First-principles data

* Mo3 S9 Se1 W2, neutral antisite selenium on the sulfur sublattice (Se_S) (site 1 of 9) in a sheet, vs. pure elements, 30 atoms/cell: PET-OMat-S (machine-learned potential) E_f 0.34 eV